Simulation summary

compound, symmetry, method, lightness in the CIE L*a*b* color space, color coordinate a*, yellowness (b*), CIELAB chroma C*
BiInS2, C2/m, r2SCAN+rVV10, 66, -1, -2, 3